- monoclinic TiMo2S3Se3 (Cm, no. 8): HSE06+D3 mean spacing of the layers 6.306 Å
- cubic antiperovskite Sr3SnO: HSE06 computed gap between filled and empty levels 0.179 eV
- Ba4SrB3N6 (Im-3m), K substituting for Ba, 1 in 8: HSE06 density of states within about 0.4 eV of the Fermi level 0.297 states/eV per atom
- tetragonal TaRh2Al (P4/mmm, no. 123), (110) surface plane, 6.1 Å thick layer: PBEsol (remark: doubtful) density of states within about 0.2 eV of the Fermi level 0.690 states/eV per atom
- LaScNiS3 (P21/m): PBEsol (remark: without LO-TO splitting) top optical phonon 345 cm-1
- monoclinic Rb4Na2BiAs (C2/m, no. 12): MACE-MPA-0 (machine-learned potential) transverse speed of sound in a polycrystal 1.369 km/s, elastic Debye temperature 130.0 K
- tetragonal VMo2 (I4/mmm, no. 139), (001) surface plane, 4.6 Å thick layer: PBEsol density of states within about 0.2 eV of the Fermi level 1.847 states/eV per atom, spin polarisation near the Fermi level 15.80 %, largest spin moment on one atom 0.371 μB
- trigonal Sn2Pt3S3Se7 (P3m1, no. 156): rVV10 lattice constant a 3.805 Å, lattice constant c 27.27 Å
- Mn4NiPd3 (I4/mmm): PBEsol (remark: not the ground state) density 8.982 g/cm³, mean distance to the nearest neighbour 2.632 Å, lattice constant a 5.747 Å, lattice constant c 6.690 Å, mean distance from Pd to its 12 nearest neighbours 2.712 Å, mean distance from Ni to its 12 nearest neighbours 2.712 Å
- ZrNi5Al4 (P4/mmm), neutral Zr vacancy, 40-atom cell, from the pure elements: TM (remark: doubtful: it includes the strain energy of another functional's geometry) defect formation energy 2.8 eV
- monoclinic BaP3 (C2/m, no. 12): PET-OMat-S (machine-learned potential) bulk modulus 37 GPa
- orthorhombic Rh3Cu5 (Cmmm, no. 65): LDA (remark: doubtful: it includes the strain energy of another functional's geometry) energy of formation 0.1 eV/atom
- monoclinic ScAgF4 (P21/c, no. 14): AM05 mean electron mass 0.62 m_e
- GdCu2In, (110)-cut slab, ~9 Å thick: PBEsol density of states within about 0.2 eV of the Fermi level 0.714 states/eV per atom, spin polarisation near the Fermi level -14.87 %, largest spin moment on one atom 6.990 μB
- Mn5Si3-type Y5Si3, Nb dopant on a Si site, substituted fraction x = 1/12: HSE06 substitution energy 4.0 eV
- monoclinic Mg2ZrTiO6 (P21/c, no. 14): rigid-ion Morse (force field) (remark: doubtful: the cell and its end members may not have kept one structure) energy of mixing from MgTiO3 and MgZrO3 in the Pnma structure 2.185 meV/atom
- monoclinic ZrTi4Ir (C2/m, no. 12): HSE12 computed band gap 0.0 eV
- orthorhombic PtPd2Cu (Cmcm, no. 63), (010) surface plane, 7.7 Å thick layer: r2SCAN surface energy 1.8 J/m2
- monoclinic ScBi2SbTe6 (Pm, no. 6), 2D form, 2-layer-thick film: r2SCAN+D3(BJ) computed band gap 0.7 eV
- monoclinic ordered GaP0.5As0.5 (P21/m, no. 11), neutral As vacancy, 32 atoms/cell: r2SCAN mean outward shift of the defect site's first shell of neighbours -0.142 Å, largest shift of a host atom 0.336 Å
- cubic ZrV2O7 (Pa-3, no. 205), Bi dopant on a Zr site, substituted fraction x = 1/4: r2SCAN lattice constant a 8.957 Å, mean distance from the doped site to its 6 nearest neighbours 2.191 Å, change in volume per atom 1.445 %
- rhombohedral ordered Hf0.375Zr0.625N (R-3m, no. 166), F dopant on a N site (next to 3 Hf and 3 Zr), substituted fraction x = 1/16: HSE06 substitution energy 0.9 eV
- GaO, (110) film, about 9 Å thick, with Al for the outermost Ga: LDA work function 4.7 eV
- cubic ThIrBi (F-43m, no. 216), (110) surface plane, 4.8 Å thick layer: r2SCAN electron affinity 3.0 eV
- tetragonal Ti3Pd4 (I4/mmm, no. 139), (001) surface plane, 10.2 Å thick layer: r2SCAN+SOC work function 3.4 eV
- FeGe2, (100)-cut slab, approximately 9 Å thick, with Sn on the outermost Ge sites: HSE06 (remark: doubtful) work function 4.3 eV
- PtPd4Ni4 (I4/mmm): EAM (force field) elastic constant C44 83.15 GPa, Poisson's ratio (Hill average) 0.362, longitudinal speed of sound in a polycrystal 4.499 km/s, transverse speed of sound in a polycrystal 2.092 km/s, elastic Debye temperature 297.3 K
- Cd2Hg8SeS3Te6 (Pm): r2SCAN density 7.196 g/cm³, mean distance to the nearest neighbour 2.705 Å, lattice constant a 7.755 Å, lattice constant b 4.499 Å, lattice constant c 18.50 Å, β of the conventional cell 97.86 °
- monoclinic ScSe2 (C2/m, no. 12), (001) surface plane, 15.7 Å thick layer: r2SCAN electron affinity 4.4 eV
- Mg2IrSi2 (P4/mbm), neutral Si vacancy, 40-atom cell: r2SCAN density of states within about 0.4 eV of the Fermi level 0.227 states/eV per atom
- cubic BaSrMgIn (F-43m, no. 216), (110) surface plane, 11.7 Å thick layer: PBEsol surface energy 0.5 J/m2
- orthorhombic CoCrAs2 (Pmn21, no. 31), (100) surface plane, 5.2 Å thick layer: HSE06 (remark: doubtful: it includes the strain energy of another functional's geometry) surface energy 1.2 J/m2